{"compound": "m-ZrO2 (space group P21/c) with substitutional Ga at 3.12% and Sc at 3.12% of cation sites plus charge-compensating vacancies at 1.56% of O sites", "system": "cell and ions relaxed to zero stress, single Zr30GaScO63 SQS cell", "method": "HSE", "direction-averaged clamped-strain static permittivity": 19.7, "minimum principal value of the static relative permittivity tensor at fixed strain": 17.1, "median principal value of the static relative permittivity tensor, constant strain": 20.3, "largest principal static ε_r at constant strain": 21.6}
{"compound": "Sr-substituted m-phase HfO2 (P21/c) with a Sr cation fraction of 9.38% and a compensating O-vacancy fraction of 4.69%", "system": "cell and ions relaxed to zero stress, single Hf29Sr3O61 SQS cell", "method": "r²SCAN+rVV10", "direction-averaged clamped-strain static permittivity": 17.3, "minimum principal value of the static relative permittivity tensor at fixed strain": 14.9, "median principal value of the static relative permittivity tensor, constant strain": 17.8, "largest principal static ε_r at constant strain": 19.1}